Calculated properties

Task: estimate the MACE-MPA-0 (machine-learned potential) result for Pd6Au5Al(001) in Immm (6.2 Å film).
Answer: γ_surf 1.1 J m-2

Task: estimate the r²SCAN result for C substituting for O in NiTeO2 in R-3m (1 in 16).
Answer: length of lattice vector a 3.132 angstrom, unit-cell edge length c 18.57 angstrom, mean distance between the dopant and its 4 nearest neighbours 2.030 angstrom and relative change in volume per atom -0.441 %

Task: estimate the r²SCAN result for YSc2Rh3 in P4/mmm.
Answer: length of lattice vector a 3.253 angstrom and unit-cell edge length c 9.996 angstrom

Task: estimate the PBEsol result for a film with its surfaces parallel to the (110) planes of Bi3SbS6 (about 8 Å thick (on the ordered crystal's own axes), with O for the outermost S).
Answer: mean nearest-neighbor separation 2.302 angstrom, distance between the outermost atomic planes 5.492 angstrom and nearest-neighbour distance from a substitution site to the rest of the slab 1.962 angstrom

Q: What does HSE06 give for Sc3HfC2Sb2(11-20) in P3m1 (8.4 Å film)?
A: The theoretical energy band gap is 0.0 eV.

Task: estimate the rVV10 result for MgNi2Sb in Fm-3m.
Answer: DOS within ~0.2 eV of E_F 0.421 states/eV per atom and mean magnitude of the group velocity on the Fermi surface 6.324 10⁵ m/s

Task: estimate the TM result for an aluminum-on-sulfur substitution in gallium(II) sulfide in R-3m (1 in 26) (remark: doubtful: it includes the strain energy of another functional's geometry).
Answer: substitution energy 4.5 eV

Task: estimate the LDA result for Sn2Se3 in Pnma (remark: doubtful: the gap is so narrow that the bands may be inverted).
Answer: hole effective mass (harmonic mean over directions) 0.562 m_0